With DD-PBE0 on HSE06 geometries, we obtain for a Si-on-C antisite neighboring a substitutional vanadium impurity at the Si site in 4H-silicon carbide (4H polytype, charge -1, spin 1, on the quasi-cubic site of C and the quasi-cubic site of Si, about C3v symmetry, nucleus: Si with 4 C at 1.89 to 1.91 Å, 4.33 Å from the atom with the most spin) (remark: the isotropic part lacks core polarization) a Si-29 contact hyperfine constant of 1.97 MHz and a b(²⁹Si) (A∥ = a + 2b) of 0.11 MHz.

With PBEsol on HSE06 geometries, we obtain for interstitial Ir in beta-Si3N4 (P63/m) (charge +2, spin 1/2, about Ci symmetry, nucleus: Si with 4 N at 1.71 to 1.78 Å, 2.8 Å from the atom with the most spin, mean of 2 alike) (remark: the isotropic part lacks core polarization) a Si-29 contact hyperfine constant of -0.37 MHz and a b(²⁹Si) (A∥ = a + 2b) of -0.58 MHz.